* Li2SrS2 (space group P-3m1): r2SCAN+rVV10 formation energy -1.89 eV/atom
* scandium hafnium titanium nitride ScHf2TiN5 (space group Cm): DFT-HSE06 calculated minimum direct band gap 2.05 eV
* Na2Mn(SO4)F2 (space group C2221): DFT-r2SCAN crystal density 3.25 g cm⁻³, E_hull (compound itself excluded from the hull) 43 meV/atom, cohesive energy per atom 4.35 eV/atom
* CH3PCl3 (space group Cm): r2SCAN+D4 crystal density 1.50 g cm⁻³, E_hull (compound itself excluded from the hull) 30 meV/atom